NTi3 in No. 167, dilute limit of Be doping by DFT-r2SCAN => solution energy of Be relative to its pure element 1.18 eV, ΔH_sol(Be) at saturation 1.57 eV, V(cell with one Be solute) − V(pristine cell) 8.0 Å3
hexagonal Co3N, dilute limit of Be doping by DFT-r2SCAN => solution energy of Be relative to its pure element -0.39 eV, ΔH_sol(Be) at saturation 1.64 eV, V(cell with one Be solute) − V(pristine cell) -2.4 Å3